PBEsol on HSE06 geometries predicts that the C–vacancy pair (C_Si–V_Si) in Si (charge -1, spin 1/2, about Cs symmetry, nucleus: Si with 3 Si at 2.33 to 2.34 Å, with the most spin) has a net spin on the atom (in its Voronoi cell) of 0.403 electrons.
optB88-vdW//rev-vdW-DF2 predicts that the reaction Ti(N(CH3)2)2Cl2* + H* → Ti(N(CH3)2)2Cl* + HCl* on Al-terminated Al3Ti(110) (remark: the same calculation in rev-vdW-DF2 missed its lab check) has an activation barrier from the separately adsorbed reactants of 1.90 eV.
HSE06 on r²SCAN geometries gives a Zn atom (bonded to 4 O; 2.59 Å from the defect) at interstitial H (charge -1; as a hydroxyl; nearest metals In at 2.6 Å, Zn at 2.6 Å, Ga at 2.7 Å, Ga at 2.8 Å and In at 3.0 Å) in InGaZnO4 in the amorphous phase (remark: such values missed their lab check; a learned potential made the glass; metals trap two of the electrons, and in HSE06 such forms are almost never as stable as charge +1; includes a lasting rearrangement of the glass) a quadrupole coupling C_Q of ⁶⁷Zn of 14.5 MHz.
HSE06 gives Mo on Se's site beside a vacancy of Se across the layer in free-standing monolayer 2H-MoSe2 a most stable charge with Fermi level in mid gap of 0.00 e, a highest stable charge of 1 e and a lowest stable charge of -1 e.
transition-state theory on optB88-vdW//r²SCAN+rVV10 predicts that the reaction [C5H4N]* + Hf(NMe2)4 → NMe2* + [C5H4N]Hf(NMe2)3* (Hf(NMe2)4 = tetrakis(dimethylamido)hafnium) at a full inhibitor layer of pyridine (bound by pyridine → C5H4N* + ½ H2; 4.7 per nm²), less one molecule per cell, on W(110) (clean surface) (in-plane cell area 1.48 nm², pressure of the gas 10 Pa) (remark: not checked against measurements; from a constrained structure, not a true saddle; the true top may be higher; with estimated vibrations) has a log10 of the rate constant of the reaction from the adsorbed state in s⁻¹ (250 °C) of -6.8.
r²SCAN+rVV10 gives Pca2₁ ZrO2 with Al on 3.12% and Ta on 3.12% of the cation sites (stress-free, Zr30AlTaO64 SQS supercell, one configuration) an effective coordination number of Al of 5.6, a mean bond length of Al of 1.968 Å, an effective coordination number of Zr of 6.7, a mean bond length of Zr of 2.142 Å, an effective coordination number of Ta of 6.5 and a mean bond length of Ta of 2.041 Å.
r²SCAN+rVV10 gives N on the O sublattice at the 180° domain boundary on (010) in polar orthorhombic HfO2 (Pca2_1, No. 29) (with the tetragonal pattern kept and the polar layers in register, at -1% biaxial strain across the polar axis, charge -1, defect at (0.25, 0.75, 0.25) of the non-polar parent's cell, 3-fold O site, one defect per 53 Å² of wall) (remark: not checked against measurements; the wall slides freely from some places; the wall is held partway through a step, so it depends on the defects' spacing; uncorrected for its images' field, which can attract the wall) a binding energy to the wall (positive if they attract) of 0.254 eV.
optB86b-vdW on r²SCAN geometries predicts that diffusion of interstitial Ru in MoP [P-6m2] (remark: not checked against measurements) has a migration barrier (within the (001) plane) of 1.51 eV, a migration barrier (in all three dimensions) of 1.68 eV and a solution energy at the highest saddle (against bulk Ru) of 6.98 eV.
PBEsol + Boltzmann transport gives MnP-type NiSi [Pnma] (remark: the same calculation in r2SCAN missed its lab check) a phonon-limited resistivity at 373 K (along a) of 11.0 μΩ cm, a phonon-limited resistivity at 373 K (along b) of 11.6 μΩ cm, a phonon-limited resistivity at 373 K (along c) of 11.5 μΩ cm and a phonon-limited resistivity at 373 K (averaged over directions) of 11.4 μΩ cm.
r2SCAN gives an In atom (bonded to 5 O and 1 H; to 6 O without the defect; 2.12 Å from the defect) at an O vacancy holding one H (charge +1; as H on metal; the missing O was bonded to 3 In and 1 Ga; nearest metals In at 1.9 Å, In at 2.2 Å, In at 2.6 Å, Ga at 2.7 Å and In at 3.8 Å) in amorphous In-Ga-Zn oxide (In:Ga:Zn = 3:2:1) (remark: such values missed their lab check, which had only other elements; a learned potential made the glass; the sign means little, as η is near 1) a quadrupole coupling C_Q of ¹¹⁵In of -156 MHz and a field-gradient asymmetry η of 0.96.
HSE06 ΔSCF on r²SCAN+rVV10 geometries predicts that a C atom (bonded to 3 H and N; one of 10 alike) of intact adsorbed Ta(NMe2)5 on hydroxylated monoclinic HfO2(-111), with 2.3 terminal OH and 2.3 bridging OH per nm² (coverage 0.76 per nm²) (remark: its lab check passed, but had no case like this; at best metastable, as a reacted form is lower) has a core-level C 1s binding energy (from the vacuum level of the adsorbate-free surface, calibrated to one measured line) of 290.26 eV.
PBEsol gives vacancy-compensated Mn-doped Pca2₁ ZrO2, Mn on 6.25% of cation sites and vacancies on 3.12% of O sites (zero stress, single Zr30Mn2O62 SQS, single domain, axis 1 ∥ long axis, axis 3 ∥ P (fluorite reference)) (remark: not checked against measurements) an elastic constant C11 of 326 GPa, an elastic constant C22 of 342 GPa, an elastic constant C33 of 348 GPa, an elastic constant C23 of 121 GPa, an elastic constant C13 of 106 GPa and an elastic constant C12 of 131 GPa.
HSE06 gives a substitutional La impurity at the Al site (La_Al) in Y3Al5O12 garnet (Wyckoff 16a site, 6-fold coordinated by O, mean neighbour distance 1.92 Å) (remark: this charge state isn't settled) a distance from the La atom to its nearest neighbour, O (charge +2) of 2.27 Å, a displacement of the La atom from the lattice site (charge +2) of 0.16 Å, a distance from the La atom to its nearest neighbour, O (charge +1) of 2.27 Å, a displacement of the La atom from the lattice site (charge +1) of 0.18 Å, a distance from the La atom to its nearest neighbour, O (charge 0) of 2.29 Å and a displacement of the La atom from the lattice site (charge 0) of 0.00 Å.
RPBE gives the Σ33 (118)[1-10] symmetric tilt grain boundary in bcc Nb (remark: not checked against measurements) a work of separation of 3.54 J/m².
RPBE gives C segregated at the fcc Cu Σ5 (210)[001] symmetric tilt GB (areal solute density 1.17 atoms/nm²) (remark: the same calculation in r2SCAN missed its lab check) a segregation energy from its most stable site in bulk Cu (negative if bound) (most stable site) of -0.53 eV.
HSE06 predicts that interstitial H in ZrSiO4 [I41/amd] (in its lowest form at each charge) (remark: not checked against measurements) has a transition level above the valence band top at a hydrostatic volume change of -1.5% (+1/-1) of 4.759 eV, a transition level above the valence band top at a hydrostatic volume change of +1.5% (+1/-1) of 4.739 eV, a transition level above the valence band top at -2% biaxial strain in the (001) plane (+1/-1) of 4.691 eV, a transition level above the valence band top at +2% biaxial strain in the (001) plane (+1/-1) of 4.794 eV, a transition level above the valence band top at -1% strain under uniaxial stress along [100] in the most favourable orientation (+1/-1) of 4.742 eV and a transition level above the valence band top at +1% strain under uniaxial stress along [100] in the most favourable orientation (+1/-1) of 4.769 eV.
r2SCAN predicts that Ti3SiC2 [P6_3/mmc] has a bulk modulus of 193 GPa. In the lab, Ti3SiC2 (P63/mmc) shows a bulk modulus of 206 GPa (MAX phase).
PBEsol on r²SCAN geometries gives Zn_i in amorphous AlN (for q = 0, averaged over cells with only the lowest-energy site of each counted) (remark: not checked against measurements; a learned potential made the glass) a solution energy (against bulk Zn) of 1.23 eV and a solution energy (against a free Zn atom) of -0.36 eV.
r2SCAN predicts that hcp Ru(11-20) with a flat, clean surface (minimal surface repeat unit) (remark: not checked against measurements) has a fraction of electrons reflected into another band of 0.44.
r²SCAN with semicore states predicts that a Zn atom (bonded to 5 O at 1.91 to 2.45 Å) in a-In–Ga–Zn–O with cation ratio In:Ga:Zn = 2:1:3 (quenched, defect-free, sample ID 2) (remark: such values missed their lab check; a learned potential made the glass) has a quadrupole coupling C_Q of ⁶⁷Zn of -24.0 MHz.
PBE0-D3(BJ)//ωB97X-D3(BJ) predicts that the gas-phase ion-pair formation e⁻ + ZnH(NH2) → ZnH⁺ + NH2⁻ + e⁻ (remark: not checked against measurements) has a thermochemical threshold energy at 0 K of 10.86 eV.
transition-state theory on r²SCAN-D4//PBE0-D3(BJ) gives the gas-phase reaction GaH2(NHMe) → GaH3 + HN=CH2 (remark: not checked against measurements; the saddle lies below the separated products) a log10 of the high-pressure rate constant in s⁻¹ (200 °C) of -3.4, a log10 of the high-pressure rate constant in s⁻¹ (300 °C) of -0.5 and a log10 of the high-pressure rate constant in s⁻¹ (400 °C) of 1.5.
HSE06-D3(BJ)//r²SCAN+rVV10 gives the etch step (*NH)(*O)2SiF + HF(g) + H2O(g) → (*NH)(*O)SiF2 + *OH + H2O(g) (HF breaking the Si-O back bond, with H2O as the proton's relay; NH in place of one of the site's O neighbours) on α-cristobalite SiO2(101) with 4.9 single silanols per nm² (1.63 nm² cell) a theoretical gap of the thin slab with its surface states (before the step) of 6.91 eV, a highest occupied level of the slab (before the step, relative to vacuum) of -8.25 eV, a lowest unoccupied level of the slab (before the step, relative to vacuum) of -1.34 eV, a theoretical gap of the thin slab with its surface states (after the step, with any gaseous product gone) of 7.01 eV, a highest occupied level of the slab (after the step, with any gaseous product gone, relative to vacuum) of -8.43 eV and a lowest unoccupied level of the slab (after the step, with any gaseous product gone, relative to vacuum) of -1.41 eV.
PBEsol predicts that randomly placed Ru atoms on Al sites in RuAl [Pm-3m] (11.8 per 100 lattice sites, or 24% of the Al sites) (remark: run without spin, though such a defect may be magnetic) has a density of states at the Fermi level of 0.80 states/(eV atom).
r²SCAN+rVV10//rev-vdW-DF2 gives TaN adsorbed on N-terminated ε-TaN(10-11) (remark: the same calculation in rev-vdW-DF2 missed its lab check) a formation energy (against Ta(s), NH3(g) and H2(g)) of -0.32 eV.
ωB97M-V/C-PCM//B3LYP-D4 gives acid hydrolysis of the Si–N bond in the silicon nitride cluster model Si(NH2)3-NHSi(OH)3 by H3O⁺ in aqueous solution (3 extra explicit H2O, [etchant] = 1 M, associative pathway) (remark: this method missed its lab check; probably overstates the barrier, as another protonated group would leave first; ωB97M-V's Si-N barriers are far below those from measured etch rates) a Gibbs energy barrier at 25 °C (largest rise from the reactants or any minimum reached first) of 83.7 kJ/mol and a log10 of the Eyring rate per bond in s⁻¹ (25 °C, 1 mol/L of etchant) of -1.9.
PBEsol gives diffusion of interstitial Fe in 4H-SiC (path: the lowest for long-range travel within one plane, charge +2) (remark: a change of spin could lower the barrier; not checked against measurements) a migration barrier of 2.70 eV.
r2SCAN gives TiN [Fm-3m] ((110) equi-biaxial tensile straining with free Poisson relaxation perpendicular to the plane) (remark: not checked against measurements; run without spin, though a magnetic state lies lower at the highest stress; approximate; only a few wavevectors were tested) a true stress at the first instability (by a soft phonon) of 37.4 GPa and an engineering biaxial strain at the first instability of 8.0 %.
rev-vdW-DF2 gives SiH2N(C(CH3)(NCH3))(CH3) adsorbed at the (0001) facet of Co a longest Si-H bond length within the adsorbate of 1.68 Å.
harmonic transition-state theory on rev-vdW-DF2 gives the reaction between adsorbed Si2H6 and one fluorine adatom yielding surface-bound SiH3SiH2 and HF on the Si-terminated (011) face of IrSi (axes chosen so that b < a < c) (remark: this method missed its lab check on barriers; an adsorbate has partly split; the path may rise further; only an estimate, as no saddle converged) a log10 of the backward rate constant in s⁻¹ (300 °C, per site at unit coverages) of 7.1.
optB88-vdW//rev-vdW-DF2 gives NH(ads) on CoAl(110), mixed Al–Co termination (A = 0.91 nm²) (remark: not checked against measurements) a mean formation energy per adsorbate (1.1 per nm², against NH3(g) and H2(g)) of -0.55 eV, a mean formation energy per adsorbate (4.4 per nm², against NH3(g) and H2(g)) of -0.61 eV, a mean formation energy per adsorbate (6.6 per nm², against NH3(g) and H2(g)) of -0.56 eV, a mean formation energy per adsorbate (8.8 per nm², against NH3(g) and H2(g)) of -0.45 eV and a mean formation energy per adsorbate (14.3 per nm², against NH3(g) and H2(g)) of 0.12 eV.
r²SCAN ΔSCF predicts that an In atom (neighbours O at 2.08, 2.11, 2.14, 2.16 and 2.24 Å; nearest metal In at 3.27 Å; 2.74 Å from the defect) at interstitial H (charge +1; as a hydroxyl; nearest metals In at 2.7 Å, In at 2.7 Å, In at 2.7 Å, In at 2.8 Å and In at 2.9 Å) in In2O3 in the amorphous phase (remark: not checked against measurements; a learned potential made the glass; without the cell's charged background, about 0.2 eV higher per unit of positive charge) has a core-level In 3d binding-energy shift (relative to its element's mean in the defect-free film) of 0.34 eV.